DFT results

According to optB88-vdW//rev-vdW-DF2, the reaction CNH2* → NH2* + C* on Cu(111) (remark: not checked against measurements) has a reaction energy (each species adsorbed separately) of 1.58 eV. At the r²SCAN level, interstitial Ga in wurtzite gallium(III) nitride [P6₃mc, no. 186] (total magnetic moment 1 μB for q = +2 and 0 μB for q = +1) (remark: one vibration describes it poorly; from an extrapolated curve; such barriers missed their lab check, and real ones can be far lower) shows a classical capture barrier from the configuration-coordinate curves (electron capture at charge +2) of 0.01 eV. According to r²SCAN+rVV10//rev-vdW-DF2, HF adsorbed on Mo(110) (remark: the same calculation in rev-vdW-DF2 missed its lab check on binding energies) has a harmonic free energy of adsorption at 10 Pa (200 °C) of 0.53 eV, a harmonic free energy of adsorption at 10 Pa (300 °C) of 0.72 eV and a harmonic free energy of adsorption at 10 Pa (400 °C) of 0.91 eV. At the PBEsol on HSE06 geometries level, a defect pair of Si replacing Al and an O vacancy defect in α-aluminium oxide (charge 0, spin 1/2, about C1 symmetry, nucleus: O with 1 Si at 1.78 Å and 3 Al at 1.86 to 2.03 Å, 1.78 Å from the atom with the most spin) (remark: this charge is never the stable one) shows an isotropic ¹⁷O hyperfine coupling a of -41.6 MHz, an axial ¹⁷O hyperfine coupling b (A∥ = a + 2b) of -4.40 MHz, a quadrupole coupling eQVzz/h of ¹⁷O of 2.90 MHz and a net spin on the atom (in its Voronoi cell) of 0.028 electrons.